G0W0@ωB97X-D3(BJ)//ωB97X-D3(BJ) gives gaseous ZnCl2(SMe2) (name: dichloro(dimethyl sulfide)zinc) (remark: not checked against measurements) a binding energy of occupied level 14 (counted from the highest, with levels of like energy grouped) of 23.7 eV, a binding energy of occupied level 15 (counted from the highest, with levels of like energy grouped) of 23.9 eV, a binding energy of occupied level 16 (counted from the highest, with levels of like energy grouped) of 24.1 eV and a binding energy of occupied level 17 (counted from the highest, with levels of like energy grouped) of 26.5 eV.
G0W0@ωB97X-D3(BJ)//ωB97X-D3(BJ) predicts that gaseous TeH(NEtMe) (name: (ethylmethylamido)hydridotellurium) (remark: not checked against measurements) has a binding energy of occupied level 14 (counted from the highest, with levels of like energy grouped) of 21.5 eV, a binding energy of occupied level 15 (counted from the highest, with levels of like energy grouped) of 24.1 eV and a binding energy of occupied level 16 (counted from the highest, with levels of like energy grouped) of 27.8 eV.